Calculated properties

HSE predicts that Li$_{6}$GeBr$_{8}$ (Fm$\bar{3}$m) has a computed lowest direct bandgap of 4.21 eV and a computed electronic band gap E$_{g}$ with SOC included of 3.92 eV.